Calculations on MgMnTeO6 (P312, No. 149) (P = 8 GPa) with DD-r²SCANH (remark: not the ground state) yield a calculated band gap E_g of 4.32 eV. With optB88-vdW, we obtain for Mg3La3CoPd2 (P-62m, No. 189) a calculated band gap E_g of 0.00 eV. With LDA, we obtain for MgHg2Zn3Te6 (P3m1, No. 156) a calculated band gap E_g of 0.33 eV. Calculations on MoRu4Co3 (Cmm2, No. 35) (P = 1.5 GPa) with OFR2 yield a calculated band gap E_g of 0.00 eV. Calculations on TaC (Cmcm, No. 63) with AM05 yield a calculated band gap E_g of 0.00 eV. Calculations on CuFe4AlTe8 (P-42m, No. 111) with PBEsol (remark: not the ground state) yield a calculated band gap E_g of 0.00 eV. With HSE12s, we obtain for AlGa3TeSeS2 (P1, No. 1) (P1-type order, 50% pairs of dissimilar atoms) a calculated band gap E_g of 1.87 eV. Calculations on Mg5Y (P6/mmm, No. 191) with HSE06 yield a calculated band gap E_g of 0.00 eV.